DFT results

NaTl2PSe4 in I-42m / r²SCAN+rVV10 / closest P–Se contact distance: 2.23 Å / closest Na–Se contact distance: 2.86 Å / closest Tl–Se contact distance: 3.23 Å
SrCa2Ag6 in P6/mmm / r2SCAN meta-GGA / minimum Ag–Ag interatomic distance: 2.70 Å / closest Ca–Ag contact distance: 3.31 Å / closest Sr–Ag contact distance: 3.34 Å
Ca2RhZn in P2_1/m / r2SCAN meta-GGA / closest Rh–Zn contact distance: 2.48 Å / closest Ca–Zn contact distance: 3.02 Å
Y4AgC2 in Cmcm / r2SCAN meta-GGA / closest Y–C contact distance: 2.48 Å / closest Y–Ag contact distance: 2.97 Å
V5W(PO4)6 in P1 / r²SCAN+U / closest P–O contact distance: 1.49 Å / closest W–O contact distance: 1.92 Å / closest V–O contact distance: 1.93 Å
C6H6B2O4F2 in P-1 / r²SCAN+rVV10 / closest H–O contact distance: 0.97 Å / closest C–H contact distance: 1.08 Å / closest B–O contact distance: 1.36 Å / closest C–F contact distance: 1.36 Å / minimum C–C interatomic distance: 1.38 Å
Ti4Co5Cu in P4/mmm / r2SCAN meta-GGA / closest Co–Cu contact distance: 2.50 Å / closest Ti–Co contact distance: 2.51 Å
Rb2Mg5Sb4 in Cmcm / r²SCAN+rVV10 / closest Mg–Sb contact distance: 2.79 Å / closest Rb–Sb contact distance: 3.71 Å
Ca2IrGe2 in C2/m / r2SCAN meta-GGA / closest Ir–Ge contact distance: 2.47 Å / closest Ca–Ge contact distance: 2.96 Å
ScRhF6 in R-3 / r2SCAN meta-GGA / closest Rh–F contact distance: 1.97 Å / closest Sc–F contact distance: 2.02 Å
NiIr in P4/nmm / r2SCAN meta-GGA / minimum Ni–Ni interatomic distance: 2.48 Å / closest Ni–Ir contact distance: 2.58 Å
Mg3Pd2AgIn3 in P-62m / r2SCAN meta-GGA / closest Pd–In contact distance: 2.76 Å / closest Ag–In contact distance: 2.85 Å / closest Mg–Pd contact distance: 2.93 Å
CsSrUBr6 in P-31c / r²SCAN+U / closest U–Br contact distance: 2.93 Å / closest Sr–Br contact distance: 3.05 Å / closest Cs–Br contact distance: 3.66 Å
PaCuSi in P6_3/mmc / r2SCAN meta-GGA / closest Cu–Si contact distance: 2.30 Å / closest Pa–Cu contact distance: 3.04 Å
lammerite-β (copper(II) arsenate) / r²SCAN+U / closest As–O contact distance: 1.67 Å / closest Cu–O contact distance: 1.91 Å
La3SbS6 in Cmc2_1 / r²SCAN+rVV10 / closest Sb–S contact distance: 2.48 Å / closest La–S contact distance: 2.82 Å
Y2Pd5Au5 in C2/m / r2SCAN meta-GGA / minimum Au–Au interatomic distance: 2.80 Å / closest Pd–Au contact distance: 2.85 Å / closest Y–Pd contact distance: 2.85 Å
Y3Pd2Sn3 in Cmcm / r2SCAN meta-GGA / closest Pd–Sn contact distance: 2.65 Å / closest Y–Pd contact distance: 3.16 Å / closest Y–Sn contact distance: 3.18 Å
Rb3Y3US8 in R-3m / r²SCAN+rVV10 / closest U–S contact distance: 2.72 Å / closest Y–S contact distance: 2.75 Å / closest Rb–S contact distance: 3.32 Å
Tl4CaBr6 in R-3c / r²SCAN+rVV10 / closest Ca–Br contact distance: 2.87 Å / closest Tl–Br contact distance: 3.28 Å
Na3Np2MoN6 in C2/m / r2SCAN meta-GGA / closest Mo–N contact distance: 2.15 Å / closest Np–N contact distance: 2.22 Å / closest Na–N contact distance: 2.53 Å
TaNb6Al in Pm-3 / r2SCAN meta-GGA / minimum Nb–Nb interatomic distance: 2.59 Å / closest Ta–Nb contact distance: 2.92 Å / closest Nb–Al contact distance: 2.93 Å
Rb2InI3 in C2/m / r²SCAN+rVV10 / closest In–I contact distance: 3.51 Å / closest Rb–I contact distance: 3.58 Å
Rb2NbO3F in I4mm / r2SCAN meta-GGA / closest Nb–O contact distance: 1.81 Å / closest Nb–F contact distance: 2.26 Å / closest Rb–F contact distance: 2.83 Å